First-principles data

Compound	Case	Method	Remark	abs(E_vac(top face) − E_vac(bottom face)) [eV]
antipolar o-Hf₀.₅Zr₀.₅O₂ (010) film (Pbca, freestanding, 6 cation layers thick)	indexed on a 10.0 × 5.2 × 5.1 Å cell, Hf and Zr in alternate planes, with 2 × (O replaced by NH) on each face per 51 Å² cell	PBEsol on r2SCAN+rVV10 geometries	not checked against measurements; sensitive to the arrangement of H	0.13